Cu₂CdGeSeS₃ (Cm) was studied in TASK, where its calculated difference between the minimum direct gap and the fundamental gap with the TASK functional equals 0.00 eV.

Within DFT (r2SCAN), Nb₃Mo₃AlSi (R3) is found to have a formation energy per atom of -0.35 eV per atom.

Within r2SCAN+rVV10, Li₃Mg₂Cu₃Ge₂Si (Imm2) is found to have an incompressibility of 75 GPa.

Y₃InRh₄O₁₂ (Pmc2₁) was studied in DFT (r2SCAN), where its net magnetic moment μ equals 0.00 Bohr magnetons per atom.

CuPt₂TiO₇ (P2/m) was studied in r2SCAN+U, where its formation energy per atom equals -1.39 eV per atom.

Rb2TaNbO6 (I4mm) was studied in DFT (r2SCAN), where its ρ_calc equals 6.60 g/cm3, its formation energy with respect to competing phases equals 28 meV atom⁻¹ and its cohesive energy per atom equals 6.06 eV per atom.

Li3Pd2 (R-3m) was studied in rev-vdW-DF2, where its formation energy per atom equals -0.38 eV per atom.

Within r2SCAN+rVV10, sodium tin tribromide (R3c) is found to have a static k value of 20.7.

Y2Rh2O7 (Fd-3m) was studied in revTPSS, where its formation energy per atom equals -2.10 eV per atom.

Cs₂MgGeTe₄ (C2) was studied in r2SCAN+rVV10, where its r2SCAN phonon thermal conductivity in the a direction at room temperature from Boltzmann transport theory equals 0.38 W/(m·K), its lattice contribution to the thermal conductivity along b at room temperature (Boltzmann transport, r2SCAN meta-GGA) equals 0.35 W/(m·K), its r2SCAN BTE lattice thermal conductivity along c at room temperature equals 0.59 W/(m·K), its phonon MFP at 50% of cumulative κ_L at room temperature from the Boltzmann transport equation with r2SCAN equals 7.4 nm, its average lattice thermal conductivity κ_L at room temperature without isotope scattering (Boltzmann transport equation, r2SCAN) equals 0.44 W/(m·K) and its Γ_4ph/Γ_total of heat-carrying phonons at room temperature (r2SCAN, BTE) equals 16.3 %.

Within DFT (r2SCAN), Mg₃₆Bi₁₂N₁₁ (P4/mmm) is found to have a net magnetic moment μ of 0.00 Bohr magnetons per atom.

Within hybrid DFT (HSE06), AsTe2 (P21/c) is found to have a calculated bandgap of 0.91 eV.

Ba₂Sn (Fm3̄m) (temperature: 300) was studied in Boltzmann equation in r2SCAN, where its average lattice thermal conductivity at room temperature (r2SCAN) equals 2.28 W/(m·K), its minimum principal component of κ_ph(300 K) from the BTE at the r²SCAN level equals 2.28 W/(m·K), its max-to-min anisotropy ratio of the phonon thermal conductivity at room temperature from r²SCAN BTE calculations equals 1.00, its average phonon broadening relative to mode frequency at room temperature from the BTE with the r2SCAN functional equals 3.39 % and its wave-like tunneling fraction of the lattice thermal conductivity at room temperature from the Boltzmann transport equation with r2SCAN equals 3.24 %.

La₂RhSi₃ (P6/mmm) was studied in DFT (r2SCAN), where its width of the photon-energy range with indefinite permittivity equals 0.00 eV, its CIE 1976 a,b chroma equals 4, its color coordinate L* equals 75, its color coordinate a* equals 0.00, its CIELAB b* equals 4 and its lowest plasma energy E_p over electric-field directions equals 2.61 eV.

KNa₂CaFe₂(PO₄)₃ (C2/c) was studied in r2SCAN+U, where its rigidity modulus equals 38 GPa and its Young's modulus (Y) equals 101 GPa.

Within DFT (r2SCAN), FeO2 (P42/mnm) is found to have a formation energy per atom of -1.42 eV per atom.

Within DFT-PBEsol, Mg6Rh3Sn (P4/mmm) is found to have a formation energy per atom of -0.35 eV per atom.

Within DFT (r2SCAN), Ba₂Os₃IrB₄ (P4̄m2) is found to have a V/N of 18.3 Å³/atom.

CaRe₄Si₂ (P4₂/mnm) was studied in r2SCAN, with independent particles, where its imaginary refractive index k of the film at 193 nm equals 2.04, its refractive index n of the film at 193 nm equals 1.74 and its layer thickness d (OD = 3, λ = 193 nm) equals 52 nm.

Within hybrid DFT (HSE06), NaLiTe (P4/nmm) is found to have a net magnetic moment μ of 0.00 Bohr magnetons per atom.

Within r2SCAN+rVV10, the (11-26) surface of ZnAs2Cl2 (R-3m) is found to have an E_surf of 0.53 J m-2.

Within hybrid DFT (HSE06), YInS₂ (R3̄m) is found to have a calculated bandgap of 1.51 eV.

Within DFT (r2SCAN), orthorhombic chromium monoboride is found to have a net magnetic moment μ of 0.00 Bohr magnetons per atom.

Within ensemble Monte Carlo (on r2SCAN's valleys corrected by HSE06), NaSi₃As₃ (Cmc2₁) (bands: hse06, direction: fastest, kelvin: 300, field: 100, length: 50) (remark: with couplings borrowed from higher states) is found to have a μ_e along the field (Monte Carlo) of 140 cm²/Vs.